{"formula": "bare Ru(0001) surface", "case": "band of the symmetric N-C stretch of CH3 bonded to N (one mode per cell) at the reacting site after the step SiMe3* → SiMe2* + Me* (earlier: SiMe3(NMe2) dissociates at its bond to NMe2), slab model with a cell area of 1.0 nm²", "xc": "rev-vdW-DF2", "remark": "such values missed their lab check in r2SCAN+rVV10; the product may have lower forms", "harmonic wavenumber [cm-1]": 901}
{"formula": "hydrogen-covered AlN(000-1)", "case": "reaction CH3(g) + H* → CH4(g) (abstraction by a radical) at a surface N atom, one top atom in four left bare, the rest capped with H, 1.00 nm² cell", "xc": "RPBE//r2SCAN+rVV10", "remark": "r2SCAN+rVV10 missed its lab check on barriers", "activation barrier (from the adsorbed state) [eV]": 0.44, "transition-state energy (relative to the separated reactants) [eV]": 0.47, "reverse barrier (from the adsorbed products) [eV]": 0.52}
{"formula": "α-quartz SiO2", "sg": "P3221", "case": "Ga on Si's site next to interstitial Cu, charge +1, spin 1/2, about C1 symmetry, nucleus: O with 2 Si at 1.68 Å and 1 Cu at 1.93 Å, 1.93 Å from the atom with the most spin", "xc": "r2SCAN on HSE06 geometries", "remark": "in a test radical the isotropic part was over 25% off the all-electron value", "isotropic ¹⁷O hyperfine coupling a [MHz]": -26.4, "axial ¹⁷O hyperfine coupling b (A∥ = a + 2b) [MHz]": -8.11}
{"formula": "gallium mononitride", "case": "F interstitial next to Fe substituting for Ga, total magnetic moment 3 μB for q = +1 and 4 μB for q = 0, metastable configuration at q = +1", "xc": "r²SCAN", "remark": "the same atoms are lower as another defect; the pair isn't bound at some charges; one charge would lose its carrier to a band; such values missed their lab check", "effective phonon energy (charge +1, along the +1/0 configuration coordinate) [meV]": 30, "relaxation energy (charge 0, from the geometry of charge +1) [eV]": 0.26, "Huang Rhys factor (charge 0, from the geometry of charge +1)": 4.3, "effective phonon energy (charge 0, along the +1/0 configuration coordinate) [meV]": 43, "emission width at 0 K (electron capture at charge +1) [eV]": 0.34}
{"formula": "otherwise H-passivated 3C-SiC(001)-2×1", "case": "reaction SiH3* → SiH3(g) (desorption of a radical) at a surface Si atom, H on an adjacent Si, 1.52 nm² surface cell", "xc": "RPBE//r2SCAN+rVV10", "remark": "not checked against measurements", "desorption energy [eV]": 2.47}
{"formula": "SiCl4 adsorbed on Si-terminated C54-TiSi2(111) precovered with 3.3 (Cp) per nm²", "case": "1.82 nm² cell", "xc": "r2SCAN+rVV10//rev-vdW-DF2", "remark": "the same calculation in rev-vdW-DF2 missed its lab check on clean surfaces; the clean surface's cell may differ in width", "change in adsorption energy from the clean surface (positive if weaker) [eV]": -0.05}
{"formula": "silicon interfacial diffusion at the coincidence-lattice interface of Rh(111) against Ta-terminated WC-type TaN(0001)", "case": "16:13 surface unit cells, twist angle 13.9°, in-plane strain in TaN of 1.5% and 1.5%", "xc": "RPBE", "remark": "the same calculation in r2SCAN missed its lab check; an idealized interface; may depend on the cell's width; metastable, as the host can rebuild around the defect", "energy of the pair of substitutional Si and a vacancy on Rh sites above the most stable state of Si there [eV]": 1.03}
{"formula": "monoclinic HfO2", "sg": "P21/c", "case": "S on O's site next to a vacancy of Hf, charge -1, spin 1/2, on the O site with 3 Hf at a mean 2.08 Å, about C1 symmetry, nucleus: O with 3 Hf at 2.06 to 2.11 Å, 3.11 Å from the atom with the most spin", "xc": "r2SCAN on HSE06 geometries", "remark": "this charge is never the stable one; in a test radical the isotropic part was over 25% off the all-electron value", "isotropic ¹⁷O hyperfine coupling a [MHz]": -15.2, "axial ¹⁷O hyperfine coupling b (A∥ = a + 2b) [MHz]": -5.51}
{"formula": "the aqueous cleavage of the Ge-O bond of Ge(OH)-OGeOH (a cluster model of GeO) by HF with H3O⁺", "case": "3 further explicit waters, etchant at 1 mol/L, its parts already together, associative path", "xc": "ωB97M-V/SMD//B3LYP-D4", "remark": "this method missed its lab check", "electronic energy of the first intermediate relative to the separated reactants (adduct) [kJ/mol]": -97.8, "electronic energy of the second transition state relative to the separated reactants (Ge-F forms, Ge-O breaks and H transfer) [kJ/mol]": -70.6, "electronic energy of the second intermediate relative to the separated reactants (adduct) [kJ/mol]": -108.5, "electronic energy of the third transition state relative to the separated reactants (H transfer) [kJ/mol]": -102.9, "electronic energy of the third intermediate relative to the separated reactants (adduct) [kJ/mol]": -115.6, "electronic energy of the fourth transition state relative to the separated reactants (Ge-O forms and Ge-O breaks) [kJ/mol]": -97.8}
{"formula": "HF-exposed β-Si3N4(0001) with 6.0 OH/nm² and 6.0 NH/nm², after 5.3 HF/nm² had adsorbed", "case": "removal of one surface atom as NH3(g), in-plane supercell area: 1.50 nm2", "xc": "RPBE//r2SCAN+rVV10", "remark": "not checked against measurements; a rebuilt layer, which a real surface needn't reach; an upper bound; the starting surface has a lower form", "removal energy (at the easiest site found, with any ligands taken from the surface) [eV]": 0.40}
{"formula": "product-side complex of the gas-phase protolysis Al(N(CH3)2)3 + N2H4 = Al(N(CH3)2)2(NH2NH) + HN(CH3)2", "case": "multiplicity: singlet", "xc": "r2SCAN-D4//ωB97X-D3(BJ)", "remark": "not checked against measurements", "enthalpy at 298 K relative to the separated reactants [kJ/mol]": -116.1}
{"formula": "CH2C(C)NH2(a) → CHC(C)NH2(a) + H(a) on CoSi2(110)-Co/Si", "xc": "harmonic transition-state theory on rev-vdW-DF2", "remark": "this method missed its lab check on barriers", "log10 of the forward rate constant in s⁻¹ (200 °C)": 9.9, "log10 of the forward rate constant in s⁻¹ (300 °C)": 10.7, "log10 of the forward rate constant in s⁻¹ (400 °C)": 11.2, "log10 of the backward rate constant in s⁻¹ (300 °C, per site at unit coverages)": 9.7}